Pt<sub>3</sub>S<sub>2</sub>Te<sub>2</sub>Se<sub>2</sub>, 2D form / PBEsol / energy of mixing from Pt3S2Se4 and Pt3S2Te4 as such sheets: 6.540 meV/atom